Calculated properties

* Ba2InO3F in #129, +2% equibiaxial strain in (001), other strain components zero: WC E(ε) − E(0) 9.248 meV per atom, mean in-plane normal stress in the tension-positive convention 4.142 GPa
* Si7C in #6: optB88-vdW formation energy from the elements 0.2 eV atom⁻¹
* Pb2Sn2HgSe5 in #8, in the unit cell of Pb2Sn2HgS5: r2SCANh computed bandgap 0.6 eV
* SrAg2PbGe in #44: HSE compression modulus 51 GPa
* IrRhZnGa in #216, +3% equibiaxial strain in (110), other strain components zero: MACE-MPA-0 (machine-learned potential) E(ε) − E(0) 30.88 meV per atom, mean in-plane normal stress in the tension-positive convention 10.81 GPa
* Ta4NiIr7 in #12, (001) biaxial strain, ε = +2%: r²SCAN V/N 15 Å^3/atom
* AgAlSnTe4 in I-4: r²SCAN electron effective mass m* 0.40 m₀
* AuCu2Zn in #119: RPA@r2SCAN formation energy from the elements -0.2 eV atom⁻¹
* CuSnBi in #216: PET-OMat-S (machine-learned potential) V/N 25 Å^3/atom
* Sn3Ge6Si in #160: r²SCAN formation energy from the elements 0.1 eV atom⁻¹
* Li2HfI6 in #162: LDA formation energy from the elements -1.5 eV atom⁻¹
* Nb3VO10 in #6: SCAN+rVV10 (remark: doubtful) hole effective mass (harmonic mean over directions) 2.324 m₀
* CaLiSn in #139, in the unit cell of CaLiBi: HSE (remark: doubtful) DOS near EF (about ±0.2 eV) 0.509 states/eV per atom
* Al3Ga2As5 in Imm2: HISS V/N 23 Å^3/atom
* Ta3Ni in Pm-3n: HSE V/N 16 Å^3/atom
* SrBeAsH in P3m1: r²SCAN V/N 16 Å^3/atom